| Formula | Space group | experimental value | Method | HSE06 linear thermal expansivity parallel to c at T = 300 K [10⁻⁶/K] |
|---|---|---|---|---|
| orthorhombic nickel fluoride | Pbcn | NiF2 (rutile, P42/mnm): linear thermal expansion coefficient 9 10⁻⁶/K (along c, 298 K) | hybrid HSE06, quasi-harmonic to first order | 8.2 |